DFT results

r2SCAN+rVV10 run on Ca-substituted polar orthorhombic Hf0.25Zr0.75O2 with Ca on 6.25% of cation sites and 3.12% of the O sites vacant to compensate it, σ = 0, single SQS configuration, Zr23Hf7Ca2O62 finished: O effective coordination number = 3.3, mean O bond length = 2.140 angstrom